Simulation summary

At the PBEsol level, Mg incorporated on the Li sublattice (MgLi) (4-fold site) in ordered K0.4Li0.6I (space group C2/m) (substituted fraction x = 1/9) shows a net spin magnetization integrated over the cell of 1 μB and a largest single-site spin moment (m_max) of 0.365 μB.
At the r2SCAN+rVV10 level, a two-dimensional structure of CrSeBr shows a calculated maximum gap around the Fermi energy of 0.675 eV and a calculated gap between the highest occupied and lowest unoccupied levels of 0.675 eV.